compound  symmetry  system  theory  remark  result
hexagonal lanthanum sesquioxide  P-3m1  substitutional C impurity at the O site, net magnetization 1 μB (q = -1), 0 μB (q = -2)  r2SCAN meta-GGA  such values missed their lab check  relaxation energy (charge -1, from the geometry of charge -2) 0.68 eV; Huang Rhys factor (charge -1, from the geometry of charge -2) 18; effective phonon energy (charge -1, along the -1/-2 configuration coordinate) 27 meV; relaxation energy (charge -2, from the geometry of charge -1) 0.68 eV; Huang Rhys factor (charge -2, from the geometry of charge -1) 18; effective phonon energy (charge -2, along the -1/-2 configuration coordinate) 27 meV
initially bare amorphous InGaZnO4, then modified (added HCl: 7.7 per nm²)  -  recoil ejection of GaCl from the surface, kick along the outward normal to the group GaCl as a whole with ligands that it shared with its neighbours, which has 3 Ga-O, 1 Ga-Cl and 1 Cl-Zn bonds to the surface and whose Ga lies 4.11 Å below the highest atom, 1.16 nm² cell at 0 K, one trajectory after a recoil of 12.54 eV, the departing fragment being the kicked atoms with any ligands that hung on them, less any that have broken away  r²SCAN molecular dynamics  may be off, as the trajectory didn't conserve energy well; a learned potential made the glass  rise of the departing fragment (at 111.8 fs) 3.52 Å; rise of the departing fragment (at 137.9 fs) 4.01 Å; rise of the departing fragment (at 172.87 fs) 4.50 Å; rise of the departing fragment (at 219.51 fs) 5.00 Å; rise of the departing fragment (at 272.73 fs) 5.50 Å; rise of the departing fragment (at 328.76 fs) 6.00 Å
α-cristobalite SiO2(101) with 4.9 single silanols per nm²  -  band of the Si-O stretch of OH bonded to Si (one mode per cell) at the reacting site after the step Hf-O-H* + Ti(OMe)4 → Hf-O-Ti(OMe)3* + MeOH (earlier: HfCl4 binds at O-H and loses Cl as HCl, then H2O replaces the grafted group's Cl with OH, releasing HCl (three times)), 1.6 nm² cell  r²SCAN+rVV10  not checked against measurements; the product may have lower forms  infrared intensity (per cell, field normal to the surface) 54 km/mol
scission of surface-bound CHCCHC into surface-bound CHCCH and a carbon adatom on Rh(100)  -  -  optB88-vdW//rev-vdW-DF2  the same calculation in rev-vdW-DF2 missed its lab check  activation barrier from the adsorbed reactant 0.90 eV
chlorinated m-HfO2(-111) with 2.3 on-top Cl and 6.9 bridge-site Cl per nm²  -  recoil ejection of Cl from the surface, single recoil event of 5.999 eV, Cl knocked outward at 0° to the surface normal, starting 0.47 Å below the highest atom, 3 Cl-Hf bonds to the substrate, 1.31 nm² supercell at 0 K  r²SCAN molecular dynamics  the fragment may still share charge with the slab where its flight was stopped  rise of the Cl (at 9.34 fs) 0.52 Å; rise of the Cl (at 19.93 fs) 1.06 Å; rise of the Cl (at 32.05 fs) 1.59 Å; rise of the Cl (at 43.55 fs) 2.03 Å; rise of the Cl (at 59.26 fs) 2.55 Å; rise of the Cl (at 76.92 fs) 3.07 Å
a 3-atom Mg cluster on bare wurtzite ZnO(10-10)  -  lowest form found, unreacted with the surface  rev-vdW-DF2  the same calculation in r2SCAN+rVV10 missed its lab check; a larger cell may hold a lower, longer shape; rests on an intact structure that is metastable against reacting with the surface  binding energy per atom against isolated adatoms (positive if bound) -0.20 eV; energy to detach one atom as an isolated adatom -0.62 eV; energy per atom relative to the bulk metal -0.39 eV; binding energy per atom against free atoms (positive if bound) 1.76 eV
ZrO2 in the centrosymmetric, antipolar orthorhombic Pbca structure  -  in-plane cell vectors of the polar phase's (101) plane scaled by 0% biaxial strain, own orientation of lowest energy  HSE06 on r²SCAN+rVV10 geometries  not checked against measurements  energy relative to the polar Pca21 film -6.2 meV per formula unit
N on O's site in amorphous In-Ga-Zn oxide (In:Ga:Zn = 2:3:1)  -  -  HISS  a learned potential made the glass; not checked against measurements, and a related check on crystals missed; a single hole may be bound too weakly  standard deviation over sites of the transition level (+1/0) 0.67 eV; standard deviation over sites of the transition level above valence band (+1/0) 0.61 eV
polar orthorhombic (Pca21) ZrO2 with Ca on 6.25% of the cation sites and Ta on 12.5% of the cation sites  -  σ = 0, single SQS configuration, Zr26Ta4Ca2O64  GGA-PBEsol  not checked against measurements  mean optical permittivity 5.51
Si  P63/mmc  hexagonal-diamond structure, in shear on (0001) along [1-100], other stresses relaxed  HSE06 on r²SCAN geometries  on a coarse k-mesh that may miss the band edges  band gap (at r2SCAN's highest stress) 0.00 eV
boundary diffusion of Cr in hcp Ru along the (10-12)[1-210] symmetric tilt boundary  -  -  r2SCAN meta-GGA  this method missed its lab check  activation energy including any defect formation (along [1-210]) 3.66 eV; activation energy including any defect formation (along [10-1-1]) 4.12 eV
In-Ga-O in the amorphous phase (In:Ga at. ratio 2:1)  -  In atom (bonded to 5 O; 3.37 Å from the defect) at an O vacancy (charge +2; the missing O was bonded to 2 In and 1 Ga; nearest metals Ga at 2.1 Å, In at 2.3 Å, In at 2.4 Å, In at 3.4 Å and In at 3.6 Å)  HSE06 on r²SCAN geometries  such values missed their lab check, which had only other elements; a learned potential made the glass  quadrupole coupling C_Q of ¹¹⁵In 289 MHz
amorphous indium gallium zinc oxide with an atomic ratio of In:Ga:Zn = 1:3:6  -  O atom (bonded to 1 In and 3 Zn; 3.11 Å from the defect) at interstitial H (charge -1; as H on metal; nearest metals Zn at 1.7 Å, Zn at 1.7 Å, Ga at 2.9 Å, Zn at 3.1 Å and Ga at 3.4 Å)  r2SCAN meta-GGA  such values missed their lab check; a learned potential made the glass; usually not the lowest form at this charge; the sign means little, as η is near 1  quadrupole coupling C_Q of ¹⁷O 1.92 MHz; field-gradient asymmetry η 0.98
β-gallium sesquioxide  -  Zr–vacancy defect pair (Zr_{Ga}–Va_{Ga}), Ga sites with 4 O ligands, mean bond length 1.84 Å, and 4 O ligands, mean bond length 1.84 Å, net spin moment 1 μB when the charge is +1 and 2 μB when it is 0, metastable geometry at charge +1  DD-r²SCAN  it has rearranged away from the named sites; one charge is never the lowest (negative U); may be a broken-symmetry spin state; its two charges lie on unlike sites  transition level above valence band (+1/0) 1.03 eV; transition level below conduction band (+1/0) 4.51 eV
2H-tungsten(IV) selenide  -  O–Ta defect pair (O_{Se}–Ta_{W}), 2H phase, experimental lattice parameters, -1 charge state, Cs symmetry  RPBE  -  mean distance from O to 2 W neighbours (for the defect's O) 2.087 Å
bixbyite yttrium sesquioxide  -  Si–Si defect pair (Si_{Y}–Si_{Y}), charge +1, spin 1/2, on the Y site with 6 O at a mean 2.28 Å and the Y site with 6 O at a mean 2.28 Å, about C1 symmetry, nucleus: O with 4 Y at 2.20 to 2.33 Å, 3.99 Å from the atom with the most spin  r²SCAN on HSE06 geometries  this charge is never the stable one; in a test radical the isotropic part was over 25% off the all-electron value  isotropic ¹⁷O hyperfine coupling a -15.3 MHz; axial ¹⁷O hyperfine coupling b (A∥ = a + 2b) -2.86 MHz
cubic gallium monoarsenide  -  Be–vacancy defect pair (Be_{Ga}–Va_{As}), charge +1, spin 1/2, about Cs symmetry, nucleus: As with 4 Ga at 2.45 to 2.47 Å, 2.46 Å from the atom with the most spin, mean of 2 alike  DD-PBE0 on HSE06 geometries  this charge is never the stable one; the isotropic part lacks core polarization  isotropic ⁷⁵As hyperfine coupling a 21.5 MHz; axial ⁷⁵As hyperfine coupling b (A∥ = a + 2b) 12.4 MHz
zinc-blende ZnSe  -  substitutional Ge impurity at the Zn site, charge state +2, free-carrier scattering neglected  PBEsol (partly with r²SCAN force constants) + T-matrix and Boltzmann transport  the same calculation in r2SCAN missed its lab check on dopants that give free carriers; the defect's scattering is probably a little low; the change in the bonds probably reaches beyond the atoms calculated  threshold defect concentration (lowering the lattice thermal conductivity at 300 K by 10%) 5.5e+19 cm⁻³; threshold defect concentration (lowering the lattice thermal conductivity at 300 K by 50%) 9.6e+20 cm⁻³
wurtzite ZnS containing 16.7 at.% calcium relative to total cations  -  0 GPa, one Zn40Ca8S48 quasirandom supercell, lowest of the unconstrained ferroelectric switching paths found, 48 formula units  r²SCAN+rVV10  -  volume per cation site (at the transition state) 42.08 Å³; c/a ratio (at the transition state) 1.555; theoretical band gap (at the transition state) 2.55 eV
Si0.5Ge0.5(100) surface with OH bound to the Si atom and H to the Ge atom of each dimer, on alternating sides of the row  -  surface Si atom (bonded to 3 Ge, and to F of the adsorbate; 2.7 Å below the adsorbate-free surface's top heavy atom) beside reacted ClF3 (split into Cl (on Si) and 3 × F (on Si)), 0.82 nm⁻² coverage  HSE06 ΔSCF on r²SCAN+rVV10 geometries  one random arrangement of the alloy; other products may be lower  core-level Si 2p3/2 binding energy (from the vacuum level of the adsorbate-free surface, calibrated to one measured line) 104.82 eV; core-level Si 2p3/2 binding-energy shift (relative to the substrate's own line) 1.08 eV
C  Fd-3m  Mg on C's site next to a vacancy of C, in its lowest form at each charge  HSE06 hybrid DFT  the spin is unsure  transition level above the valence band top at a hydrostatic volume change of -1.5% (0/-1) 2.360 eV; transition level above the valence band top at a hydrostatic volume change of +1.5% (0/-1) 2.353 eV; transition level above the valence band top at -2% biaxial strain in the (001) plane in the most favourable orientation (0/-1) 2.045 eV; transition level above the valence band top at +2% biaxial strain in the (001) plane in the most favourable orientation (0/-1) 1.948 eV; transition level above the valence band top at -1% strain under uniaxial stress along [110] in the most favourable orientation (0/-1) 2.277 eV; transition level above the valence band top at +1% strain under uniaxial stress along [110] in the most favourable orientation (0/-1) 2.201 eV
gaseous Zr(OMe)4(NH3)  -  name: amminetetramethoxozirconium  binary-encounter-Bethe (BEB) theory on G0W0 levels//ωB97X-D3(BJ)  not checked against measurements  peak total electron-impact ionization cross section 28.6 Å²; electron energy at the peak of the ionization cross section 80 eV
encounter complex of the gas-phase O transfer RuH2(PF3)3 + N2O → RuH2(O)(PF3)3 + N2  -  calculated as a singlet  PW6B95-D3(BJ)//ωB97X-D3(BJ)  not checked against measurements  enthalpy at 298 K relative to the separated reactants -69.3 kJ/mol
TaSi2  P6222  B trapped at a vacancy of Ta  PBEsol on rescaled r²SCAN geometries  not checked against measurements  log10 of the vacancies per host atom needed to trap half of the B (100 °C) -8.4; log10 of the vacancies per host atom needed to trap half of the B (400 °C) -5.1; log10 of the vacancies per host atom needed to trap half of the B (800 °C) -3.6
an O vacancy near the interface of Al2O3 on GaN(0001)  -  4.8 Å into the amorphous Al2O3 from interface 1, the Ga face, (0001), of GaN against Al2O3, total charge +2, reaction: H in the O vacancy + H on a nearby anion → the vacancy + H2  HSE06 + transition-state theory with a kT/h prefactor  one path at one site in one model; not checked against measurements  log10 of the zero-point-corrected forward rate per second (at 125 °C) -0.4; log10 of the zero-point-corrected forward rate per second (at 400 °C) 5.3; log10 of the zero-point-corrected reverse rate per second (at 125 °C) 9.5; log10 of the zero-point-corrected reverse rate per second (at 400 °C) 11.1
Ga-Zn-O in the amorphous phase (Ga:Zn at. ratio 2:1)  -  11 non-hydroxyl O atoms (those within 4 Å of the defect) at interstitial H (charge +1; as a hydroxyl; nearest metals Zn at 2.4 Å, Ga at 2.5 Å, Ga at 2.8 Å, Ga at 2.8 Å and Ga at 2.9 Å)  r2SCAN meta-GGA  not checked against measurements; a learned potential made the glass; includes a lasting rearrangement of the glass; without the cell's charged background, about 0.2 eV higher per unit of positive charge  mean initial-state O 1s binding-energy shift (relative to the same atoms without the defect) 0.15 eV
gas-phase protonolysis TS for Ga(CH3)2I + HI → Ga(CH3)I2 + CH4  -  reaction path with spin multiplicity 1  ωB97X-D3(BJ)  -  magnitude of the imaginary frequency 957 cm-1; Ga-H distance (additional bond between the two reactants) 1.90 Å; Ga-H Mayer bond order (additional bond between the two reactants) 0.12; total Hirshfeld charge on the first reactant's atoms 0.00 e
loss of one H atom from adsorbed CH3CHNCH3 to the surface, forming CH3CNCH3* and H*, on Al-terminated NiAl(100)  -  -  r²SCAN+rVV10//rev-vdW-DF2  not checked against measurements  reaction energy (each species adsorbed separately) -0.14 eV
gas-phase dissociative ionization e⁻ + MgCl(OSiMe3) → MgCl + OSiMe3⁺ (rearranged) + 2 e⁻  -  -  CCSD(T)//ωB97X-D3(BJ)  not checked against measurements  thermochemical threshold energy at 0 K 11.12 eV
amorphous indium gallium zinc oxide with an atomic ratio of In:Ga:Zn = 10:1:1  -  O atom (bonded to 2 In and 2 Zn; 3.86 Å from the defect) at interstitial H (charge -1; as H on metal; nearest metals Zn at 1.8 Å, In at 1.9 Å, In at 2.9 Å, In at 3.3 Å and In at 3.4 Å)  r2SCAN meta-GGA  such values missed their lab check; a learned potential made the glass; the structure isn't a minimum in HSE06; usually not the lowest form at this charge  quadrupole coupling C_Q of ¹⁷O -2.26 MHz; field-gradient asymmetry η 0.41
the product complex of the gas-phase ligand exchange AlF3 + SnCl4 → AlClF2 + SnCl3F  -  singlet  ωB97X-D3(BJ)  -  Al-F distance (bond that the reaction breaks) 1.80 Å; Al-F Mayer bond order (bond that the reaction breaks) 0.63; Sn-Cl distance (bond that the reaction breaks) 4.48 Å; Sn-Cl Mayer bond order (bond that the reaction breaks) 0.00; Al-Cl distance (bond that the reaction forms) 2.07 Å; Al-Cl Mayer bond order (bond that the reaction forms) 1.24
In2O3 in the amorphous phase  -  In atom (with a share of the trapped electrons; neighbours O at 2.21, 2.23, 2.26, 2.26 and 2.53 Å; nearest metal In at 3.12 Å; 1.76 Å from the defect) at an O vacancy (charge 0; the missing O was bonded to 4 In; nearest metals In at 1.8 Å, In at 1.9 Å, In at 2.2 Å, In at 2.9 Å and In at 3.5 Å)  r2SCAN meta-GGA  not checked against measurements; a learned potential made the glass; it may ionize in a larger cell; with the core hole its sign may differ  initial-state In 1s binding-energy shift (relative to its element's mean in the defect-free film) 0.62 eV; initial-state In 1s binding-energy shift (relative to the same atom without the defect) 0.33 eV